## RuAl₂ (space group I4/mmm)
revPBE results
lowest ω_opt(Γ) (< 0 if imaginary): 240.7 1/cm

## Cu2O (space group Pn-3m), +1.2% biaxial strain in the (110) plane
MACE-MPA-0 (machine-learned potential) results
lowest ω_opt(Γ) (< 0 if imaginary): 56.39 1/cm

## LiAg₃Cl₂Br₂ (space group P4mm)
DFT (PBE) results
lowest ω_opt(Γ) (< 0 if imaginary): -137.3 1/cm
average ε_∞: 4.833

## hcp Li, -1% uniaxial strain along [11-20]
PET-MAD-S 1.6 (machine-learned potential) results
lowest ω_opt(Γ) (< 0 if imaginary): 132.1 1/cm